DFT results

With r2SCAN+rVV10, we obtain for AsHgI2Sc (space group P3m1) a calculated E_g^dir of 1.54 eV.
With DFT (PBEsol), we obtain for CsCl-type PdYb a direction-averaged CLTE (PBEsol, full QHA, T = 300 K) of 16.9 ×10⁻⁶ K⁻¹ and a magnitude ratio of negative to positive mode contributions to the CTE at room temperature (PBEsol) of 0.0 %.
Calculations on Zr2N2Po (space group P63/mmc) with r2SCAN+rVV10 yield a ΔH_f of -1.6 eV per atom.
Calculations on CuLuPbSSe2 (space group Cmcm) with r2SCAN meta-GGA yield a total magnetic moment per atom of 0.0 μ_B/atom.